DFT results

Calculations on the homogeneous gas reaction ScCl₃ + CH₃ → ScCl₂ + CH₃Cl (abstraction route) with ωB97X-D3(BJ) yield a partial atomic charge (Hirshfeld) on Sc in product 1 of 0.66 e, a newly formed C–Cl bond distance in product 2 of 1.77 Å, a C-Cl Mayer BO (bond formed, product 2) of 0.97 and a Hirshfeld charge at the C center of the second product of -0.08 e.